MnP-type PdSn | DFT (r2SCAN) | lattice parameter a: 6.144 angstrom | lattice parameter b: 3.907 angstrom | c-axis length: 6.482 angstrom | volumetric mass density: 9.609 g/cm³ | mean nearest-neighbour distance: 2.664 angstrom | minimum atomic pair distance r$_{min}$: 2.664 angstrom; vs experimental value: a = 6.13 Å (oP8, on the paper's own axes)